First-principles data

Ru(EtCp)2 adsorbed on fluorinated bixbyite Y2O3(111), with 3.1 bridging F per nm², coverage 0.52 per nm², intact by ωB97M-V//r2SCAN+rVV10 (remark: not checked against measurements) → E$_{ad}$ (negative values indicate attraction to the surface) -1.37 eV
Ru(Me-amd)2(CO)2 adsorbed on Al-terminated RuAl(100) precovered with 2.5 CH3 per nm², 1.61 nm² cell, Me-amd: N,N'-dimethylacetamidinate by rev-vdW-DF2 (remark: this method missed its lab check on clean surfaces) → adsorption energy, with more negative values meaning stronger binding -2.77 eV, adsorption energy relative to that on the clean surface (positive = destabilized) -0.58 eV
adsorbed BH$_{3}$ on Mo(321) with preadsorbed N(CH$_{3}$)$_{2}$ at 3.6 per nm², 1.11 nm² of surface per periodic cell by optB88-vdW//rev-vdW-DF2 (remark: the same calculation in rev-vdW-DF2 missed its lab check on clean surfaces) → adsorption energy, with more negative values meaning stronger binding -2.42 eV, adsorption energy relative to that on the clean surface (positive = destabilized) 0.22 eV
TiCp(NMe2)3 adsorbed on bare C54-TiSi2(001), not dissociated, surface concentration 0.64E14 cm-2 by r2SCAN+rVV10 (remark: not checked against measurements; partly dissociated, with a bond stretched by over 18%; the thin slab distorts; the surface is metastable, as it has a lower form; at best metastable, as a reacted form is lower in r2SCAN+rVV10; a bond of the surface opens) → E$_{ad}$ (negative values indicate attraction to the surface) -1.77 eV
RuCp2 adsorbed on α-quartz SiO2(10-10) with 7.6 vicinal silanols per nm², coverage 0.76 per nm², intact by RPBE-D3//r2SCAN+rVV10 (remark: the same calculation in r2SCAN+rVV10 missed its lab check) → E$_{ad}$ (negative values indicate attraction to the surface) -0.55 eV
Sc(N(CH3)2)3 adsorbed on Al/Sc-terminated Al3Sc(111) precovered with 3.4 CH3CH(CH2)CH3 per nm², 2.03 nm² of surface per periodic cell by RPBE//rev-vdW-DF2 (remark: the same calculation in rev-vdW-DF2 missed its lab check on clean surfaces) → adsorption energy, with more negative values meaning stronger binding 0.31 eV
O-precovered Ru(0001) (5.9 O per nm²) with adsorbed Ru(CO)$_{4}$, 1.02 nm² of surface per periodic cell by r2SCAN+rVV10//rev-vdW-DF2 (remark: the same calculation in rev-vdW-DF2 missed its lab check on clean surfaces) → adsorption energy, with more negative values meaning stronger binding -3.55 eV
H$_{2}$ on an initially clean (110) surface of GaAs, not dissociated, surface concentration 0.74E14 cm-2 by HSE06-D3//r2SCAN+rVV10 (remark: the same calculation in r2SCAN+rVV10 missed its lab check) → E$_{ad}$ (negative values indicate attraction to the surface) -0.11 eV
CoH(PF$_{3}$)$_{4}$ on the Co/Si-terminated (100) surface of CoSi at an initial H coverage of 10.2 atoms nm⁻², 1.56 nm² of surface per periodic cell by optB88-vdW//rev-vdW-DF2 (remark: the same calculation in rev-vdW-DF2 missed its lab check on clean surfaces) → adsorption energy, with more negative values meaning stronger binding -0.80 eV, adsorption energy relative to that on the clean surface (positive = destabilized) 0.15 eV
Ni(CH2CHCH2)2 adsorbed on Si-terminated NiSi2(111) precovered with 7.8 H per nm², 1.15 nm² cell by rev-vdW-DF2 (remark: this method missed its lab check on clean surfaces; the layer rearranges into a higher form than its reference, and a lower one may exist) → adsorption energy, with more negative values meaning stronger binding -1.59 eV, adsorption energy relative to that on the clean surface (positive = destabilized) 1.31 eV
Si(OEt)4 adsorbed on hydroxylated bixbyite In2O3(111), with 3.4 bridging OH per nm², not dissociated, surface concentration 0.56E14 cm-2 by ωB97M-V//r2SCAN+rVV10 (remark: not checked against measurements) → E$_{ad}$ (negative values indicate attraction to the surface) -2.08 eV
CH3 adsorbed on Ni-terminated δ-Ni2Si(100) (axes b < a < c) precovered with 5.7 CO per nm², 1.05 nm² cell by r2SCAN+rVV10//rev-vdW-DF2 (remark: the same calculation in rev-vdW-DF2 missed its lab check on clean surfaces) → adsorption energy, with more negative values meaning stronger binding -2.10 eV, adsorption energy relative to that on the clean surface (positive = destabilized) 0.05 eV